First-principles data

| formula | symmetry | system | theory | remark | result |
|---|---|---|---|---|---|
| Zn₃CdO₄ | P-43m | - | GGA-PBEsol | doubtful: the gap is so narrow that the bands may be inverted | harmonic average of the effective mass of holes over crystal directions 0.165 m_e |
| Au₂Sc | P6/mmm | at a pressure of 3 GPa | r²SCAN | doubtful | c-axis lattice parameter 3.004 Å |
| PbCd₂O₄ | Pbam | - | PET-OMAD-S (machine-learned potential) | - | volume per atom 13.4 Å^3/atom |
| indium monobromide | Cmcm | - | rev-vdW-DF2 | - | lowest Γ-point phonon frequency excluding acoustic modes (imaginary reported as negative) 23.13 1/cm |
| ZrHfSe₄ | R-3m | under biaxial strain of +1.5% in the (0001) plane | GGA-PBEsol | - | DOS near EF (about ±0.2 eV) 0.320 states/eV per atom; strain energy Es 6.379 meV per atom; mean in-plane stress (negative in compression) 3.266 GPa |
| Nb₂LaKO₆ | P4/mmm | - | GGA-PBE | - | volume per atom 13.3 Å^3/atom |
| AlIn₂Sb₃ | C222₁ | - | LDA | - | volume per atom 31.9 Å^3/atom |
| Nb₂FeNaO₆ | P4/mmm | - | GGA-PBE | - | total magnetic moment per atom 0.32 Bohr magnetons per atom |